Calculated properties

At the optB88-vdW level, Ru3Zn2Si (Cmmm) shows a density of states within about 0.2 eV of the Fermi level of 0.980 states/eV per atom.